First-principles data

Ta3NbMo2 in P4/mmm was studied in MACE-MPA-0 (machine-learned potential), where its ΔE_f equals -0.13 eV per atom.
Within DFT (LDA), Sn4SiGe3 in R3m is found to have a ΔE_f of 0.11 eV per atom.
Within hybrid DFT (HSE06), Al4In2N3P3 in Cm is found to have a ΔE_f of -0.61 eV per atom.
RhRuBa2Ge2 in P-4m2 was studied in SCAN+rVV10, where its ΔE_f equals -0.68 eV per atom.
Within PBEsol+D3, CuAuCa2P2 in P-6m2 is found to have a ΔE_f of -0.91 eV per atom.
Within SCAN, MgMoSe4 in P2/c (remark: doubtful: it includes the strain energy of another functional's geometry) is found to have a ΔE_f of -0.50 eV per atom.
ZnPd2Au in P4/mmm was studied in optB88-vdW, where its ΔE_f equals -0.33 eV per atom.
PtMoHf2 in Fm-3m was studied in hybrid DFT (HSE06), where its ΔE_f equals -0.70 eV per atom.